First-principles data

- LiCaZrAu (F-43m): PET-MAD-S 1.6 (machine-learned potential) V/N 20.9 Å^3/atom
- PtAsS (Pmn2_1): LDA electronic DOS in a window of about ±0.2 eV centered on the Fermi energy 0.568 states/eV per atom